Compound & Space group & Case & Functional & Remark & net spin magnetic moment per cell [μ_B] & Largest atomic spin magnetic moment [μ_B] \\
\hline
4H-zinc sulfide & P6$_{3}$mc & In-on-Zn substitution (site 1 of 2), doped with 6.25% indium & DFT (PBE) & doubtful: the moment doesn't fit the electron count, so bands are partly filled on this k-mesh & 0.667 & 0.336 \\